magnesium cadmium zinc oxide MgCdZn4O6 in Cm | hybrid DFT (HSE06) | crystallographic density Dx 5.405 g/cc | mean nearest-neighbour distance 1.994 Å | a 5.749 Å | cell parameter along the b axis 9.959 Å | lattice constant c 5.304 Å | conventional-cell β 90.06 °
Hf2Pt2GaBi in Pmm2 | DFT (r2SCAN) | crystallographic density Dx 13.59 g/cc | mean nearest-neighbour distance 2.716 Å
chromium vanadium niobium nitride CrV2NbN4 in C2/m | DFT-PBEsol | crystallographic density Dx 6.979 g/cc | mean nearest-neighbour distance 2.018 Å | a 9.896 Å | cell parameter along the b axis 2.950 Å | lattice constant c 5.002 Å | conventional-cell β 99.29 °
MnPt2Li intermetallic in Fm-3m | DFT-PBEsol (remark: not the ground state) | crystallographic density Dx 14.03 g/cc | mean nearest-neighbour distance 2.590 Å | a 5.982 Å | average of the 8 shortest interatomic distances from the Pt site 2.590 Å
Zn2Ni12CuAg in Cmmm | DFT (r2SCAN) | crystallographic density Dx 9.256 g/cc | mean nearest-neighbour distance 2.446 Å | a 7.027 Å | cell parameter along the b axis 10.18 Å | lattice constant c 5.049 Å | average of the 12 shortest interatomic distances from the Zn site 2.538 Å
Ta3Ti3Ir2 intermetallic in R32 | DFT (r2SCAN) | crystallographic density Dx 13.72 g/cc | mean nearest-neighbour distance 2.602 Å | a 7.148 Å | lattice constant c 8.784 Å | average of the 14 shortest interatomic distances from the Ta site 2.942 Å
ordered CdS0.5Se0.5 in Pmmn | hybrid DFT (HSE06) | crystallographic density Dx 6.439 g/cc | mean nearest-neighbour distance 2.744 Å
Co2AlSi in Fm-3m, spins alternating (001) planes | DFT-PBEsol | crystallographic density Dx 6.703 g/cc | mean nearest-neighbour distance 2.410 Å
PdNi6Co2In3 in P3m1 | DFT-PBEsol | crystallographic density Dx 9.842 g/cc | mean nearest-neighbour distance 2.495 Å | a 4.164 Å | lattice constant c 10.35 Å | average of the 14 shortest interatomic distances from the Co site 2.729 Å
SrNiPb3 intermetallic in I4mm | DFT (r2SCAN) | crystallographic density Dx 9.349 g/cc | mean nearest-neighbour distance 2.785 Å | a 4.946 Å | lattice constant c 11.15 Å | mean first-shell distance ⟨R⟩ for the Pb site 2.621 Å
AgTaO3 in Pm-3m | DFT-PBEsol | crystallographic density Dx 9.041 g/cc | mean nearest-neighbour distance 2.141 Å | a 3.955 Å | average of the 12 shortest interatomic distances from the Ag site 2.797 Å [expt.: AgTaO3 (perovskite type): density = 9.244 g/cm³ (X-ray cell volume)]
cesium lithium zinc telluride CsLiZnTe2 in I-4m2 | DFT-PBEsol | crystallographic density Dx 5.066 g/cc | mean nearest-neighbour distance 2.947 Å | a 4.429 Å | lattice constant c 15.39 Å | average of the 8 shortest interatomic distances from the Cs site 3.870 Å
Ag6AlSn3 intermetallic in Cm | DFT-PBEsol | crystallographic density Dx 8.879 g/cc | mean nearest-neighbour distance 2.825 Å | a 14.81 Å | cell parameter along the b axis 3.090 Å | lattice constant c 8.546 Å | conventional-cell β 99.80 °
NbVPd6 intermetallic in P-6m2 | DFT-PBEsol | crystallographic density Dx 11.15 g/cc | mean nearest-neighbour distance 2.713 Å | a 5.467 Å | lattice constant c 4.502 Å | average of the 12 shortest interatomic distances from the Pd site 2.743 Å
CdSr2BaSb2O in I4mm | DFT (r2SCAN) | crystallographic density Dx 5.296 g/cc | mean nearest-neighbour distance 2.757 Å | a 4.984 Å | lattice constant c 17.28 Å | mean first-shell distance ⟨R⟩ for the Cd site 2.868 Å
FeCu2Ga intermetallic in P4/mmm | DFT-PBEsol | crystallographic density Dx 8.922 g/cc | mean nearest-neighbour distance 2.503 Å | a 3.540 Å | lattice constant c 3.751 Å | average of the 12 shortest interatomic distances from the Cu site 2.554 Å
potassium actinium chloride KAcCl4 in Fd-3m | hybrid DFT (HSE06) | crystallographic density Dx 3.564 g/cc | mean nearest-neighbour distance 3.025 Å | a 14.49 Å
Ag2F3 in P4/mmm | DFT (r2SCAN) | crystallographic density Dx 5.156 g/cc | mean nearest-neighbour distance 2.209 Å | a 4.617 Å | lattice constant c 4.120 Å | minimum Ag–neighbor distance d_min 2.060 Å
YIn2Ga6 intermetallic in P6/mmm | DFT-PBEsol | crystallographic density Dx 6.766 g/cc | average of the 14 shortest interatomic distances from the In site 3.135 Å
silver aluminum gallium selenide Ag2AlGaSe4 in I-4 | DFT (r2SCAN) | crystallographic density Dx 5.279 g/cc | mean nearest-neighbour distance 2.465 Å | a 6.005 Å | lattice constant c 10.96 Å | average of the 4 shortest interatomic distances from the Se site 2.533 Å
rubidium cesium niobium oxide Rb2CsNbO4 in I-42m | DFT-PBEsol | crystallographic density Dx 3.917 g/cc | mean nearest-neighbour distance 2.217 Å | a 6.161 Å | lattice constant c 10.29 Å | average of the 4 shortest interatomic distances from the Cs site 3.020 Å
NiLiNaRbO2 in I-4m2 | DFT-PBEsol | crystallographic density Dx 3.753 g/cc | mean nearest-neighbour distance 2.128 Å | a 4.408 Å | lattice constant c 9.385 Å | average of the 22 shortest interatomic distances from the Rb site 3.305 Å
AlGa7As2Sb6 in R3m | DFT (r2SCAN) | crystallographic density Dx 5.280 g/cc | mean nearest-neighbour distance 2.584 Å | a 4.268 Å | lattice constant c 83.47 Å | average of the 4 shortest interatomic distances from the As site 2.542 Å
NbC2 in P6/mmm | DFT (r2SCAN) | crystallographic density Dx 7.131 g/cc | mean nearest-neighbour distance 2.030 Å | a 3.193 Å | lattice constant c 3.084 Å | average of the 3 shortest interatomic distances from the C site 1.843 Å